DFT results

Ta2NbVIr4Ge4 (I-42m, #121) by r²SCAN → net magnetic moment 0.0 μB per atom
PdIBr (I-4, #82) by r²SCAN → net magnetic moment 0.0 μB per atom
Ba3SnS (Cmcm, #63) by r²SCAN → net magnetic moment 0.0 μB per atom
Ta2ReRh (Fm-3m, #225) by LDA → net magnetic moment 0.0 μB per atom
CsNbO2F2 (I4/mcm, #140) by r²SCAN → net magnetic moment 0.0 μB per atom
ScAsSe3 (R3m, #160) by vdW-DF-cx → net magnetic moment 0.0 μB per atom
Fe3Co4 (R-3, #148) by r²SCAN → net magnetic moment 2.3 μB per atom
Be2GeO4 (Pnnm, #58) by r²SCAN → net magnetic moment 0.0 μB per atom